Simulation summary

crystal; space group; case; functional; remark; result
NbAu3SeTe3; #160; -; HSE; -; computed bandgap energy 1.54 eV
ordered Mo0.75W0.25N; #187; -1.6% uniaxial strain along [11-20]; HSE; -; computed bandgap energy 0.00 eV
Sc4TiVNi6; C2/m; at 15 GPa; HISS; -; average DOS within approximately ±0.4 eV of the Fermi level 0.371 states/eV per atom
YLaO4; #1; -; PET-OMAD-S+D3(BJ) (machine-learned potential); -; cell volume per atom 13.9 Å³/atom
NiRu3Sc2; #166; -; r²SCAN; -; ΔHf -0.44 eV/atom
Nb2Hf2TiTaSi4; #10; -; HSE; -; ΔHf -0.85 eV/atom
Zn3Al; #166; -3% biaxial strain in the (0001) plane; HSE; doubtful: it relaxed to a cell whose proportions differ from the given one's by over 8%; frequency of the lowest Γ-point optical mode (negative values denote imaginary frequencies) 106.9 cm-1
CaScCuTe3; Cmcm; -; PET-OMAD-S (machine-learned potential); without LO-TO splitting; maximum zone-center phonon frequency (no LO-TO splitting) 230 cm-1